one adsorbed Mg atom on the bare (10$\bar{1}$0) surface of GaN | r2SCAN+rVV10 (remark: a lower site may have been missed; the adatom is metastable, as it's lower once it enters or rearranges the surface) | distance to the nearest N atom (at its lowest site) 2.02 Å | height above the clean surface's outermost atom (at its lowest site) 1.68 Å | Bader charge (at its lowest site) 1.14 e | magnitude of its Hirshfeld spin moment (at its lowest site) 0.00 μB
single B atom adsorbed on monolayer hexagonal BN | r2SCAN+rVV10 | distance to the nearest N atom (at its lowest site) 1.61 Å | height above the clean surface's outermost atom (at its lowest site) 1.86 Å | Bader charge (at its lowest site) 0.31 e | magnitude of its Hirshfeld spin moment (at its lowest site) 0.54 μB